compound; space group; method; elastic constant C33 [GPa]; elastic constant C44 [GPa]; Poisson's ratio (Hill average); longitudinal speed of sound in a polycrystal [km/s]; transverse speed of sound in a polycrystal [km/s]; elastic Debye temperature [K]
trigonal BaSrIrZn6; P3m1; r2SCAN; 80.50; 22.03; 0.310; 2.874; 1.509; 182.4
tetragonal Ag2Cu2TiS4; I-42m; r2SCAN; 92.94; 15.77; 0.345; 4.413; 2.147; 265.4